First-principles data

| Crystal | Space group | Case | Functional | Remark | Result |
|---|---|---|---|---|---|
| gas-phase abstraction Pt(acac)2 + CH3 → Pt(CH3C(O)CHC(CH2)O)(acac) + CH4 | - | acac: acetylacetonate | ωB97X-D3(BJ) | - | C–H bond distance (reacting bond, first reactant) 1.10 Å; Mayer bond order (MBO) of the reactive C–H bond in the first reactant 0.96; Hirshfeld partial charge on the Pt atom of the first reactant 0.34 e; partial charge on the reacting carbon atom of the first reactant (Hirshfeld) -0.11 e |
| monoclinic HfO2 | P21/c | complex formed by a magnesium-on-hafnium substitution and a copper interstitial (Mg_Hf–Cu_i), charge -3, atom: O with 1 Cu at 2.01 Å, 2 Hf at 2.07 to 2.09 Å, 1 Mg at 2.09 Å and 1 O at 2.54 Å, 2.0 Å from the defect | DFT-r2SCAN | - | ground-state q_Bader(O) -1.31 e; shift in the QTAIM atomic charge of O from its value in the defect-free crystal -0.01 e |
| α-cristobalite SiO2(101) slab with single (Q3) silanols at a coverage of 4.9 nm⁻² | - | C atom (in C9H17N2O3Zr; bonded to H, 2 C and Zr; one of 5 alike) of the adsorbed product of the step O-Zr(C5H5)(NMe2)2* + O3 → O-Zr(C5H5)(NMe2)(NMeCH2-OOOH)* (earlier: ZrCp(NMe2)3 binds at O-H and loses NMe2 as HNMe2), surface coverage 0.61 nm⁻² | r2SCAN ΔSCF on r2SCAN+rVV10 geometries | not checked against measurements; the product may have lower forms | C 1s CLS vs. gaseous ZrCp(NMe2)3 (C bonded to H, 2 C and Zr) 0.35 eV; initial-state part of the C 1s shift (relative to C bonded to H, 2 C and Zr in gaseous ZrCp(NMe2)3) 0.86 eV |
| amorphous 1:1:4 indium-gallium-zinc oxide | - | O atom (bonded to 1 In and 3 Zn at 1.98 to 2.12 Å), quenched structure 5, no defects | LAK on r2SCAN geometries | such values missed their lab check; a learned potential made the glass | C_Q (e²qQ/h) of ¹⁷O -1.91 MHz |
| hydroxylated rutile SnO2(110) with terminal OH groups at 4.7 per nm² and bridging OH groups at 4.7 per nm² | - | C atom (in C2H5Zn; bonded to 3 H and C) of the adsorbed product of the step O-H* + ZnEt2 → O-ZnEt* + C2H6, surface coverage 0.78 nm⁻² | HSE06 ΔSCF on r2SCAN+rVV10 geometries | its lab check passed, but had no case like this; the product may have lower forms | C 1s binding energy (referenced to the vacuum level of the adsorbate-free surface, calibrated to one measured line) 289.45 eV |
| 3C-SiC | F-43m | Be on Si's site, 3C polytype, charge 0, spin 1, about C2v symmetry, nucleus: C with 1 Be at 1.79 Å and 3 Si at 1.86 to 1.87 Å, 3.16 Å from the atom with the most spin, mean of 2 alike | r2SCAN on HSE06 geometries | - | spin density integrated over the atom's Voronoi cell 0.123 electrons |
| Hf single atom + 2 V_Se2 (adjacent columns) in free-standing 1H-MoSe2 monolayer | - | transition state for permeation through the layer | r2SCAN+rVV10 | - | distance from the sheet's mid-plane 1.73 Å; q_Bader(Hf) 1.27 e; local magnetic moment on the Hf atom from Hirshfeld partitioning 0.02 Bohr magnetons; total spin moment of the cell 0.0 Bohr magnetons; nearest-neighbour Hf–Mo distance 2.60 Å; nearest-neighbour Hf–Se distance 2.69 Å |
| amorphous Ga-Zn oxide (Ga:Zn = 1:5) | - | Zn atom (bonded to 4 O; 3.12 Å from the defect) at an O vacancy (charge 0; the missing O was bonded to 1 Ga and 3 Zn; nearest metals Ga at 1.5 Å, Zn at 1.6 Å, Zn at 2.7 Å, Zn at 2.8 Å and Zn at 3.1 Å) | DFT-r2SCAN | such values missed their lab check; a learned potential made the glass | ⁶⁷Zn C_Q 18.8 MHz; asymmetry parameter of the nuclear quadrupole interaction 0.83 |